Compound  Case  Functional  Remark  Result
the gas-phase dissociative ionization e⁻ + SiHFCl → SiFCl⁺ + H + 2 e⁻  -  B2GP-PLYP-D3(BJ)//ωB97X-D3(BJ)  not checked against measurements  thermochemical threshold energy at 0 K 11.87 eV
reaction Ti(cyclo[CCHCHCHCH])(Cp)* → Ti(Cp)* + cyclo[CCHCHCHCH]* on Al-terminated Al3Ti(110)  -  rev-vdW-DF2  this method missed its lab check  activation barrier from the adsorbed reactant 0.57 eV
amorphous 1:1:4 indium-gallium-zinc oxide  O atom (bonded to 1 In, 1 Ga and 2 Zn at 1.84 to 2.38 Å) (the lower in coupling of 2 such), non-defective cell, melt-quench realization 2  r²SCAN  such values missed their lab check; a learned potential made the glass  quadrupole coupling C_Q of ¹⁷O 1.67 MHz; field-gradient asymmetry η 0.56
CuAu-I AlAs2Ga  Cd substitutional on Al, atomically ordered alloy  DD-RSH-CAM  -  distance from the Cd atom to its nearest neighbour, As (charge 0) 2.57 Å; displacement of the Cd atom from the lattice site (charge 0) 0.02 Å; distance from the Cd atom to its nearest neighbour, As (charge -1) 2.59 Å; displacement of the Cd atom from the lattice site (charge -1) 0.01 Å
substrate-free Hf0.5Zr0.5O2 film 3 cation layers thick, cut parallel to the (101) plane of the tetragonal P42/nmc crystal  Miller indices referred to a 3.6 × 3.6 × 5.2 Å cell, alternating Hf and Zr planes, clean surface  r2SCAN+rVV10  not checked against measurements; it may have no barrier to the lower form; only metastable  mean bond length of O bound to 3 cations (at the face with the lower vacuum level) 2.23 Å; mean Bader charge of O bound to 3 cations (at the face with the lower vacuum level) -1.34 e; mean bond length of O bound to 4 cations (at the face with the lower vacuum level) 2.20 Å; mean Bader charge of O bound to 4 cations (at the face with the lower vacuum level) -1.34 e
GaP  Mg–H complex (Mg_Ga–H_i), charge-state-specific ground-state geometry  HSE06  the pair may not be bound; not checked against measurements  transition level above the valence band top at a hydrostatic volume change of -1.5% (0/-2) 1.778 eV; transition level above the valence band top at a hydrostatic volume change of +1.5% (0/-2) 1.824 eV; transition level above the valence band top at +1% strain under uniaxial stress along [110] in the most favourable orientation (0/-2) 1.770 eV
amorphous 3:2:1 indium-gallium-zinc oxide  Ga atom (neighbours O at 1.84, 1.84 and 1.88 Å; nearest metal Ga at 3.03 Å; 1.98 Å from the defect) with the most spin in its sphere at an O vacancy (charge +1; the missing O was bonded to 2 In, 1 Ga and 1 Zn; nearest metals Ga at 2.0 Å, Zn at 2.5 Å, In at 2.7 Å, In at 3.1 Å and In at 3.6 Å)  LAK on r2SCAN geometries  not checked against measurements; a learned potential made the glass; it may ionize in a larger cell; the isotropic part lacks core polarization; this form is never the stable one in HSE06  isotropic ⁶⁹Ga hyperfine coupling 2034 MHz; principal ⁶⁹Ga hyperfine value (smallest in size) 1969 MHz; principal ⁶⁹Ga hyperfine value (middle in size) 1971 MHz; principal ⁶⁹Ga hyperfine value (largest in size) 2163 MHz
non-crystalline In-Ga oxide of metal composition In:Ga = 3:1  In atom (neighbours O at 2.11, 2.12, 2.14, 2.19 and 2.20 Å; nearest metal Ga at 2.91 Å; 2.12 Å from the defect) at an O vacancy (charge +1; the missing O was bonded to 1 In and 2 Ga; nearest metals Ga at 1.7 Å, In at 2.1 Å, Ga at 2.1 Å, Ga at 3.2 Å and In at 3.2 Å)  HSE06 on r2SCAN geometries  a learned potential made the glass; this form is never the stable one in HSE06  net s spin on the atom (in its PAW sphere) 0.021 electrons; net p spin on the atom (in its PAW sphere) 0.031 electrons; net d spin on the atom (in its PAW sphere) 0.018 electrons